| formula | space group | system | method | remark | result |
|---|---|---|---|---|---|
| tetragonal (P42/nmc) ZrO2 co-doped with 12.5 at.% La and 12.5 at.% Nb (cation basis) | - | zero pressure, one Zr24La4Nb4O64 SQS | r2SCAN | not checked against measurements; the tetragonal cell is distorted, and is tetragonal only on average | mean electronic dielectric constant 5.09 |
| amorphous InGaZnO4 (cooled at 270 K/ps) | - | In atom (bonded to 5 O; 3.03 Å from the defect) at interstitial H (charge -1; as H on metal; nearest metals Ga at 1.7 Å, Zn at 1.8 Å, Zn at 2.6 Å, In at 3.0 Å and Ga at 3.1 Å) | r2SCAN | not checked against measurements; a learned potential made the glass; usually not the lowest form at this charge; without the cell's charged background, about 0.2 eV higher per unit of positive charge; with the core hole its sign may differ | initial-state In 1s binding energy relative to the average for indium in the defect-free film -0.17 eV; initial-state ΔBE(In 1s) vs. the same atom without the defect -0.10 eV |
| methylated amorphous SiO2 (a model of SiOCH), with 2.8 Si-CH3 and 1.4 OH per nm² | - | reaction O-H* + Ru(tmm)(CO)3 → O-Ru(CO)3(tmm·H)* (Ru(tmm)(CO)3 = tricarbonyl(trimethylenemethane)ruthenium) at a full inhibitor layer of bis(dimethylamino)dimethylsilane (bound by SiMe2(NMe2)2 + H* → SiC4H12N* + C2H7N; 0.7 per nm²), 1.45 nm² cell | optB88-vdW//r²SCAN+rVV10 | not checked against measurements; one patch of a glass that a learned potential made; the slab may have a lower form | TS energy relative to separated reactants 0.98 eV; activation barrier from the adsorbed state 1.78 eV; ΔE_TS = E_TS(with inhibitor) − E_TS(without inhibitor), best site on each surface 0.76 eV; energy change of reaction from isolated reactants to adsorbed products 0.08 eV |
| unsupported (010) nanosheet comprising 6 cationic layers of m-Hf0.5Zr0.5O2 (P21/c) | - | alternating planes of hafnium and zirconium, uptake of 1 H2O per 27 Å² cell on each face | HSE06 on r²SCAN+rVV10 geometries | not checked against measurements; sensitive to the arrangement of H; the k-mesh can miss a band edge | electron affinity (EA) from the bulk conduction band minimum, higher-vacuum-level face 2.47 eV; bulk-referenced electron affinity (lower-vacuum-level side) 2.24 eV |
| unimolecular decomposition GeCl(NH2)3⁻ → NH2 + GeCl(NH2)2⁻ in vacuum | - | - | ωB97M-V//ωB97X-D3(BJ) | not checked against measurements | ΔE_diss(0 K) 1.29 eV |
| clean (110) facet of Mo | - | reaction HfCl4 → HfCl3* + Cl* at a full inhibitor layer of acetic acid (bound by AcOH → C2H3O* + O* + ½ H2; 3.9 per nm²), 1.54 nm² surface unit cell, gas-phase pressure of 10 Pa | transition-state theory on r²SCAN+rVV10 | not checked against measurements; an upper limit; with estimated vibrations | common logarithm of the net per-site reaction rate in s⁻¹ at 150 °C, competition from other reactions ignored 4.2; common logarithm of the net per-site reaction rate in s⁻¹ at 250 °C, competition from other reactions ignored 4.1; common logarithm of the net per-site reaction rate in s⁻¹ at 350 °C, competition from other reactions ignored 4.1 |
| excess fluorine atom in a-Ti37Al27C36 | - | individual cell, minimum-energy site, local environment: Ti at 2.06, 2.16, 2.22, 2.31 Å | r2SCAN | a most stable site has a host atom moved to another place, and a lower one may have been missed; a learned potential made the glass | F vibrational frequency (frozen host, lowest of three modes) 252 1/cm; second-highest of the three vibrational frequencies of F in the frozen host 299 1/cm; highest of the three local vibrational mode (LVM) frequencies of F in the frozen host 382 1/cm |
| dissociation of adsorbed Ti(NH2)Cl4 into adsorbed Ti(NH)Cl4 and H on the N/Ti-terminated TiN(100) surface | - | - | optB88-vdW//rev-vdW-DF2 | the same calculation in rev-vdW-DF2 missed its lab check | forward barrier E_a,fwd, referenced to the adsorbed reactant 1.37 eV |
| interstitial F in amorphous In-Ga-Zn oxide (In:Ga:Zn = 1:3:6) | - | at a site where it rests at charge -1 as a fluoride ion, with F bonded to Ga at 1.99 Å, Zn at 2.18 Å, Fermi level at the conduction band minimum, against ½F2 | HSE06 | a learned potential made the glass; not checked against measurements; one site in one model | E_f (q = -1) -3.53 eV |
| transition state of the gas-phase oxidative addition Rh(acac)(CO) + H2O → RhH(acac)(OH)(CO) | - | singlet path; acac: acetylacetonate | ωB97X-D3(BJ) | - | imaginary frequency ν‡ (absolute value) 1020 1/cm; sum of Hirshfeld atomic charges Σq over the fragment from reactant 1 0.17 e |
| m-HfO2 | - | sulfur-on-oxygen substitution (S_O), charge +1, spin 1/2, on the O site with 3 Hf at a mean 2.08 Å, about C1 symmetry, nucleus: O with 3 Hf at 2.06 to 2.15 Å, 3.0 Å from the atom with the most spin | HSE06 | this charge is never the stable one | ¹⁷O isotropic hyperfine coupling constant -6.87 MHz; ¹⁷O dipolar hyperfine coupling T (A∥ = a_iso + 2T) -4.12 MHz; quadrupolar coupling constant χ of oxygen-17 1.92 MHz; quadrupolar asymmetry parameter η_Q 0.48; local spin population from Voronoi analysis 0.027 electrons; integrated s spin density inside the atomic PAW sphere 0.001 electrons |
| Cl_i defect in amorphous Ga-Zn oxide, cation ratio Ga:Zn = 2:1 | - | charge -1, as a chloride ion, with Cl bonded to Ga at 2.29 Å, Ga at 2.60 Å | r2SCAN | a learned potential made the glass | highest harmonic frequency from a partial Hessian of the defect atoms only 257 1/cm; net Bader charge of that chlorine atom -0.64 e |
| Ru | P63/mmc | atomic O_ads on the (0001) face, one O atom for each 8.1 Å of step, bound in the fcc hollow formed by 2 terrace and 1 step-foot Ru atoms at the square-microfaceted close-packed A step, on a non-reconstructed (01-19) vicinal face whose terraces average 10.5 Å across and are bounded alternately by A and B steps | PBEsol | not checked against measurements; on a coarse k-mesh; may be a saddle | E − E(most stable step site) 0.58 eV |
| CH3I* → CH3* + I* on the Si-terminated NbSi2(10-12) surface | - | - | RPBE//rev-vdW-DF2 | - | forward barrier E_a,fwd, referenced to the adsorbed reactant 0.88 eV; transition-state energy referenced to the vapor-phase reactant 0.80 eV |
| two-atom system of uncharged C and Te in free space | - | energies in the center-of-mass system, collision at zero impact parameter, lowest state found | scalar-relativistic MP2 | not checked against measurements | turning-point distance for a collision energy of 1 eV 1.451 angstrom; turning-point distance for a collision energy of 3 eV 1.407 angstrom; turning-point distance for a collision energy of 10 eV 1.301 angstrom; turning-point distance for a collision energy of 30 eV 1.135 angstrom; turning-point distance for a collision energy of 100 eV 0.883 angstrom; turning-point distance for a collision energy of 300 eV 0.649 angstrom |
| cubic GaAs | - | hydrogen-copper pair (H_i–Cu_Ga), charge-state-specific ground-state geometry | HSE06 | - | thermodynamic transition level ε(0/-1) relative to the valence band maximum at a hydrostatic volumetric strain of -1.5% 0.164 eV; thermodynamic transition level ε(0/-1) relative to the valence band maximum at a hydrostatic volumetric strain of +1.5% 0.169 eV; charge transition level ε(0/-1) relative to the VBM at -2% biaxial strain in the (001) plane, most favorable defect orientation 0.149 eV; charge transition level ε(0/-1) relative to the VBM at +2% biaxial strain in the (001) plane, most favorable defect orientation 0.094 eV; (0/-1) charge transition level above the VBM at -1% strain under uniaxial stress along [110], most favorable defect orientation 0.156 eV; (0/-1) charge transition level above the VBM at +1% strain under uniaxial stress along [110], most favorable defect orientation 0.155 eV |
| polar o-phase of Hf0.5Zr0.5O2 (Pca2_1) with Sn substituting 6.25% of the cations and 1.56% of the O sites left vacant without charge compensation | - | mechanically free, single SQS configuration Hf15Zr15Sn2O63, uniform polarization flip, spacer layers turn polar and polar layers turn into spacers | r²SCAN+rVV10 | another path to the same state is lower | average volume per cation in the transition-state structure 35.66 Å^3; calculated band gap (at the transition state) 3.18 eV |
| gaseous Zn(OMe) | - | name: methoxozinc | ωB97X-D3(BJ) | - | distance between the zinc and oxygen atoms 1.822 angstrom |
| freestanding anatase-phase (I41/amd) TiO2 nanosheet with (100) faces and 8 cation layers | - | -2% equibiaxial strain, adsorbate-free | r²SCAN+rVV10 | not checked against measurements | effective coordination number in cation layer 1 from the surface, averaged over both faces 4.5; effective coordination number in cation layer 2 from the surface, averaged over both faces 5.7; effective coordination number in cation layer 3 from the surface, averaged over both faces 5.9; effective coordination number in cation layer 4 from the surface, averaged over both faces 5.9 |
| clean (110) facet of W | - | MoCl5 adsorbed on a full inhibitor layer of CF3COOH (bound by CF3COOH → C2OF3* + O* + ½ H2; 3.4 per nm²), less one molecule per cell,, lateral cell area: 1.48 nm² | transition-state theory on r²SCAN+rVV10 | not checked against measurements; with estimated vibrations | Arrhenius activation energy of molecular desorption at 400 °C 2.57 eV; log10 of the attempt frequency for molecular desorption in s⁻¹ at 400 °C 18.7; log10(k_des/s⁻¹) for molecular desorption at 250 °C -6.1; log10(k_des/s⁻¹) for molecular desorption at 400 °C -0.5; log10(k_des/s⁻¹) for molecular desorption at 550 °C 2.9 |
| one layer of AlS, isostructural with monolayer GaSe, placed on one polar layer of α-In2Se3 | - | 2×2 on √3×√3 cells, rotated by 30°, the polar layer strained to fit, the polar layer's dipole away from GaSe-type AlS, which lies on its sixfold side | rev-vdW-DF2 with spin-orbit coupling | not checked against measurements | calculated band gap 0.59 eV |
| SiHBr* → SiBr* + H* on the Si-terminated TaSi2(10-12) surface | - | - | optB88-vdW//rev-vdW-DF2 | the same calculation in rev-vdW-DF2 missed its lab check; the surface itself rearranges | forward barrier E_a,fwd, referenced to the adsorbed reactant 0.21 eV |
| OH-terminated amorphous Al2O3 (7.2 OH nm⁻²) | - | tricarbonyl(cycloheptatriene)molybdenum adsorbed on a full inhibitor layer of bis(dimethylamino)dimethylsilane (bound by SiMe2(NMe2)2 + H* → SiC4H12N* + C2H7N; 1.8 per nm²), lateral cell area: 1.11 nm² | transition-state theory on rev-vdW-DF2//r²SCAN+rVV10 | not checked against measurements; one patch of a glass that a learned potential made; the slab has a lower form; with estimated vibrations | log10(k_des/s⁻¹) for molecular desorption at 150 °C 12.1 |
| the aqueous cleavage of the Si-O bond of Si(OH)2-O in the ring Si(OH)2O(SiH2O) (a cluster model of strained SiO2) by HF | - | 3 further explicit waters, etchant at 1 mol/L, associative path | ωB97M-V/C-PCM//B3LYP-D4 | this method missed its lab check | ΔG(separated reactants → reactant complex) at 25 °C 16.6 kJ mol⁻¹; Gibbs free energy of the first transition state (Si-F bond formation) relative to the separated reactants at 25 °C 33.8 kJ mol⁻¹; Gibbs free energy change for forming the intermediate adduct from the separated reactants at 25 °C -14.2 kJ mol⁻¹; Gibbs free energy change from the separated reactants to the product complex at 25 °C -102.1 kJ mol⁻¹ |
| the gas-phase dissociative ionization e⁻ + Co(tBu-dad) → Co⁺ + tBu-dad + 2 e⁻ | - | tBu-dad: 1,4-di-tert-butyl-1,4-diazabutadiene | ωB97M-V//ωB97X-D3(BJ) | not checked against measurements; a ground state's spin is unsure | thermochemical onset at 0 K 9.35 eV |
| an extra Ba atom in hydrogenated amorphous silicon carbonitride (SiCN:H) with 39% H | - | Fermi level at mid-gap | HSE06 on r²SCAN geometries | not checked against measurements; the glass is a bond-switching model; no lower charge was tried | preferred charge state 0.00 e |
| ZnEt2 adsorbed on bare AlN(10-10) | - | coverage 0.59 per nm², reacted: split into ZnC2H5 (on N) and C2H5 (on Al), 1 Zn-C bond opened | r²SCAN+rVV10 | not checked against measurements; other products may be lower | reactive adsorption energy from the gas (negative if exothermic) -2.83 eV |
| Rh | Fm-3m | self-supporting film (orientation (111), thickness 0.88 nm), 4-layer slab | PBEsol on rescaled r²SCAN geometries | - | Fermi-level DOS per atom 1.61 states/(eV atom) |
| the gas-phase dissociation Si(O)MeF → SiMeF + O | - | - | r²SCAN-D4//ωB97X-D3(BJ) | not checked against measurements | D_0 6.39 eV |
| CoCp(CO) adsorbed on Si-terminated CoSi2(111) | - | - | rev-vdW-DF2 | - | adsorbate net charge from Bader charge analysis -0.91 e; work function change upon adsorption at one adsorbate per 1.12 nm² -0.28 eV; highest unscaled harmonic adsorbate frequency ω_max 3143 1/cm |
| a-InGaZnO (In:Ga:Zn = 3:1:1) | - | In atom (with a share of the trapped electrons; neighbours O at 2.13, 2.13 and 2.49 Å; nearest metal In at 2.95 Å; 2.92 Å from the defect) at interstitial H (charge -1; as a hydroxyl; nearest metals In at 2.7 Å, In at 2.7 Å, In at 2.9 Å, In at 3.0 Å and Ga at 3.0 Å) | r²SCAN ΔSCF | not checked against measurements; a learned potential made the glass; metals trap two of the electrons, and in HSE06 such forms are almost never as stable as charge +1; without the cell's charged background, about 0.2 eV higher per unit of positive charge | In 3d binding energy relative to the average for indium in the defect-free film -0.05 eV |
| dissociative electron capture by GaH(OH)2 in the gas phase giving GaH(OH) + OH⁻ | - | - | B2GP-PLYP-D3(BJ)//ωB97X-D3(BJ) | not checked against measurements | thermochemical onset at 0 K 2.75 eV |